| compound | case | method | off-centre shift of carbon relative to the lattice site [angstrom] |
|---|---|---|---|
| cubic boron monoarsenide | C replacing B, charge state +1 | DFT (r2SCAN) | 0.00 |
| beta-trisilicon tetranitride | C replacing N, N(2c) site on the C<sub>3</sub> axis, defect charge -1 | DFT (r2SCAN) | 0.00 |
| c-boron nitride | C replacing B, q = -1, C displaced from the lattice site after relaxation | DFT (r2SCAN) | 0.66 |
| gallium monophosphide (GaP) | C replacing Ga, q = -1, C displaced from the lattice site after relaxation | DFT (r2SCAN) | 0.84 |